LAK predicts that Pd3 Pt2 Ru1 Si3 [Amm2, #38] has a density of electronic states g(E) within roughly 0.2 eV on either side of the Fermi level of 0.474 states/eV per atom.

DFT-PBEsol predicts that IrRhSi2 [P21/m] (+0.5% biaxial strain in the (010) plane) (remark: doubtful: the average over energy may be far from the value at the Fermi level itself, and can even change the other way) has a density of electronic states g(E) within roughly 0.2 eV on either side of the Fermi level of 0.325 states/eV per atom.

DFT-r2SCAN predicts that Mo4CrMn3 [P4/mmm] (on the lattice of V4CrMn3) has a density of electronic states g(E) within roughly 0.2 eV on either side of the Fermi level of 0.918 states/eV per atom.

DFT-PBEsol predicts that As1 Nb1 V2 [Cmcm, #63] has a density of electronic states g(E) within roughly 0.2 eV on either side of the Fermi level of 0.718 states/eV per atom.

SCAN+rVV10 predicts that Al3 Au1 Ti4 [P4/mmm, #123] has a density of electronic states g(E) within roughly 0.2 eV on either side of the Fermi level of 0.824 states/eV per atom.

r2SCAN+rVV10+SOC gives Ag4 Ba2 Ge3 In1 [P-4m2, #115] (at the lattice parameters of Ba2Ag4InSn3) a density of electronic states g(E) within roughly 0.2 eV on either side of the Fermi level of 0.503 states/eV per atom.

MS-PBEl gives Pd1 Ta1 [P4/nmm, #129] (uniaxial [100] strain of +2%) a density of electronic states g(E) within roughly 0.2 eV on either side of the Fermi level of 0.529 states/eV per atom, an avg. Fermi velocity v_F of 4.605 10⁵ m/s, an E_strained − E_unstrained of 2.305 meV atom⁻¹ and a uniaxial stress σ (positive in tension) of 2.161 GPa.

DFT-PBEsol predicts that Al1 Pt8 [I4/mmm, #139] (uniaxial [001] strain of -2%) has a density of electronic states g(E) within roughly 0.2 eV on either side of the Fermi level of 0.914 states/eV per atom, an E_strained − E_unstrained of 2.670 meV atom⁻¹ and a uniaxial stress σ (positive in tension) of -2.825 GPa.

vdW-DF-cx predicts that C2 Ge1 Sn1 Ta2 [I-4m2, #119] has a density of electronic states g(E) within roughly 0.2 eV on either side of the Fermi level of 0.819 states/eV per atom.

r2SCAN+SOC gives Al3 Co4 Ru1 [P4mm, #99] a density of electronic states g(E) within roughly 0.2 eV on either side of the Fermi level of 0.648 states/eV per atom, a highest spin moment of any atom of 1.989 μ_B and a maximum on-site orbital magnetic moment (absolute value) of 0.071 μ_B.

optPBE-vdW predicts that In2SnAs [P63/mmc] has a density of electronic states g(E) within roughly 0.2 eV on either side of the Fermi level of 0.473 states/eV per atom.

TPSS predicts that C1 Mo1 N1 Ti1 [R3m, #160] (P = 6 GPa) has a density of electronic states g(E) within roughly 0.2 eV on either side of the Fermi level of 0.382 states/eV per atom and an avg. Fermi velocity v_F of 5.385 10⁵ m/s.

DFT-PBEsol predicts that Au1 V1 [P4/mmm, #123] has a density of electronic states g(E) within roughly 0.2 eV on either side of the Fermi level of 1.246 states/eV per atom and an avg. Fermi velocity v_F of 3.453 10⁵ m/s.

WC predicts that CaRuFeP2 [I-4m2] has a density of electronic states g(E) within roughly 0.2 eV on either side of the Fermi level of 0.381 states/eV per atom.

rev-vdW-DF2 predicts that C2 Ge1 Si1 [R3m, #160] has a density of electronic states g(E) within roughly 0.2 eV on either side of the Fermi level of 0.240 states/eV per atom.

DFT-HSE06 gives Co1 Ni1 P1 [P4/nmm, #129] (ε_biax = +3% in the (100) plane) (remark: doubtful: the average over energy may be far from the value at the Fermi level itself, and can even change the other way) a density of electronic states g(E) within roughly 0.2 eV on either side of the Fermi level of 0.083 states/eV per atom.

rMS-RPBEl gives Hf3 Pt1 Sb2 Zr3 [P-62m, #189] (ε_biax = +0.5% in the (11-20) plane) a density of electronic states g(E) within roughly 0.2 eV on either side of the Fermi level of 0.624 states/eV per atom.

DFT-r2SCAN gives Ga1 Hg2 Pt2 [Immm, #71] a density of electronic states g(E) within roughly 0.2 eV on either side of the Fermi level of 0.341 states/eV per atom.

HISS predicts that infinite-layer LaNiO2 has a density of electronic states g(E) within roughly 0.2 eV on either side of the Fermi level of 0.040 states/eV per atom and a spin polarisation near the Fermi level of 73.18 %.

DFT-r2SCAN gives cubic perovskite SrNbO3 [Pm-3m] (+1% biaxial strain in the (001) plane) a density of electronic states g(E) within roughly 0.2 eV on either side of the Fermi level of 0.249 states/eV per atom, an E_strained − E_unstrained of 2.757 meV atom⁻¹ and an average in-plane stress (tensile positive) of 3.661 GPa.

DFT-PBEsol predicts that Se1 Y1 [Fm-3m, #225] (at the lattice parameters of YPo) has a density of electronic states g(E) within roughly 0.2 eV on either side of the Fermi level of 0.755 states/eV per atom and an avg. Fermi velocity v_F of 6.142 10⁵ m/s.

DFT-HSE06 gives Mo2Co5Ir [Amm2] a density of electronic states g(E) within roughly 0.2 eV on either side of the Fermi level of 0.444 states/eV per atom, a spin polarisation near the Fermi level of 11.99 % and a highest spin moment of any atom of 1.743 μ_B.

TM predicts that As1 Au1 C2 Ta4 [P-6m2, #187] has a density of electronic states g(E) within roughly 0.2 eV on either side of the Fermi level of 0.401 states/eV per atom.

DFT-PBEsol predicts that IrNiPd4 [Amm2] (+1.5% biaxial strain in the (001) plane) has a density of electronic states g(E) within roughly 0.2 eV on either side of the Fermi level of 1.869 states/eV per atom, a spin polarisation near the Fermi level of -31.62 %, a highest spin moment of any atom of 0.879 μ_B, an E_strained − E_unstrained of 6.512 meV atom⁻¹ and an average in-plane stress (tensile positive) of 5.029 GPa.